When InAs (F-43m) with C on 1.56% of the In sites (2.8×10²⁰ cm⁻³) (periodic array of neutral dopants, at the undoped r2SCAN+rVV10 lattice, no spin-orbit coupling) is calculated with r²SCAN (remark: not checked against measurements; its carriers are neither clearly free nor bound; the conduction band edge is ill-defined), the shift on doping of the lowest level into which the conduction band edge splits is -0.284 eV, the spectral weight of the lowest level into which the conduction band edge splits is 70 %, the shift on doping of the second-lowest level into which the conduction band edge splits is 0.554 eV and the spectral weight of the second-lowest level into which the conduction band edge splits is 27 %.